Simulation summary

formula, theory, computed widest band gap in the vicinity of the Fermi level [eV], computed highest occupied to lowest unoccupied eigenvalue gap [eV], experimental value
LN-type ZnSnO3, MS1, 1.725, 1.725, band gap 3.4 eV